First-principles data

L12 Fe3Ga (space group Pm-3m), +4.5% shear strain between [001] and [110]
functional: HSE06
lowest ω$_{opt}$(Γ) (< 0 if imaginary): 187.2 cm⁻¹

Pb5STe4 (space group R3m)
functional: MS1
hole effective mass (harmonic mean over directions): 0.782 m_0